Simulation summary

According to rev-vdW-DF2, the band of the C-H stretch of CH2 bonded to two C (the higher in wavenumber of 2 such; one mode per cell) at the reacting site after the step Ru(chd)(CO)3 → Ru(chd)(CO)2* + CO (chd = 1,3-cyclohexadiene) on α-cristobalite SiO2(101) with 4.9 single silanols per nm² (1.6 nm² cell) (remark: the product may have lower forms) has an average length of the stretching bonds of 1.103 Å.